First-principles data

At the sX-LDA level, HI₃ (P2₁/m) (under 4.5 GPa) shows a calculated bandgap energy of 0.57 eV.

At the HSE06 hybrid DFT level, LaY₃As₄ (Cmmm) shows a calculated bandgap energy of 0.00 eV.

At the HSE06+D3 level, C₂H₆Zn (P2₁/c) shows a calculated bandgap energy of 5.46 eV.

At the TM level, Bi2Te3-type In₂Te₃ (under 1 GPa) shows a calculated bandgap energy of 0.00 eV. In the lab, In2Te3 (α, F-43m) at ambient pressure shows a band gap of 1.03 eV (300 K, indirect, optical).

According to r2SCANh, RbNa2AgO2 (I4/mmm) has a calculated bandgap energy of 2.91 eV.

At the r2SCAN-L level, VSn2TaTe7Se (Pm) (at 2 GPa) shows a calculated bandgap energy of 0.00 eV.

According to HSE06 hybrid DFT, RbCrSnSe₄ (P1) (P1 atomic arrangement with 67% mixed pairs) has a calculated bandgap energy of 1.01 eV.

According to PBEsol+DMFT, Sr₂RuAlO₆ (Fm3̄m) (remark: not the ground state) has a calculated bandgap energy of 0.99 eV.

According to r2SCAN meta-GGA, Sn₃Ge₂ (Cm) has a calculated bandgap energy of 0.00 eV.

At the r2SCAN meta-GGA level, IrCo₅Ni (Cmmm) (+1% (100) biaxial strain) shows a calculated bandgap energy of 0.00 eV.

At the DD-RSH-CAM level, CO2 (P42/mnm) (at 2 GPa) shows a calculated bandgap energy of 12.04 eV.

At the HSEsol level, HfPd₂In (P4/mmm) (+1.5% strain applied along the [100] axis) shows a calculated bandgap energy of 0.00 eV. When unstrained HfPd2In (Heusler, Fm-3m) is measured, the band gap is 0 eV (a metal, no gap).

According to r2SCAN meta-GGA, CaMnAu₂ (Fm3̄m) has a calculated bandgap energy of 0.00 eV.

According to DFT-LDA, calcite-type FeBO₃ (+2% axial strain along [0001] at fixed cross-section) has a calculated bandgap energy of 0.77 eV.

According to r2SCANh, Ga₅As₂Sb₃ (I4̄m2) (+2.4% axial strain along [110] at fixed cross-section) has a calculated bandgap energy of 0.58 eV.

According to HSE06 hybrid DFT, SrCaTi2O6 (Pmn21) (on the lattice of SrCaZr2O6) has a calculated bandgap energy of 4.12 eV.

At the mTASK level, a nanosheet of SnGeBi₄Se₈ shows a calculated bandgap energy of 0.51 eV.

According to DFT (PBEsol), PdAgCuO₄ (Imma) (-0.5% (001) biaxial strain) has a calculated bandgap energy of 0.00 eV.

According to CAM-B3LYP, CaAl₂Te₄ (I422) has a calculated bandgap energy of 4.61 eV.

According to rVV10, C4H6I2N2Zn (Cmcm) (at 2 GPa) has a calculated bandgap energy of 3.42 eV.

At the HSE06+D3 level, CB4Cl6O (R3m) shows a calculated bandgap energy of 5.41 eV.

According to AM05, Ag₃In₅ (Pmmm) has a calculated bandgap energy of 0.00 eV.

At the HSE06 hybrid DFT level, Sn₃Si (I4̄2d) shows a calculated bandgap energy of 0.00 eV.

At the HSE03 level, Ag2CdSiS3Te (Cm) shows a calculated bandgap energy of 1.35 eV.